Simulation summary

According to PBE+U, triclinic KNa₃MnO₄ (potassium sodium manganese oxide) (P1̄, #2) has a largest spin moment on one atom of 3.110 μB.
At the DFT-PBE level, tetragonal ordered Zr₀.₂₅Hf₀.₇₅O₂ (P4̄m2, #115) (lattice parameters set to ZrTi₃O₈ values) shows a mean distance to the nearest neighbour of 1.973 Å and a mean distance from the Hf site to its 6 nearest neighbours of 2.002 Å.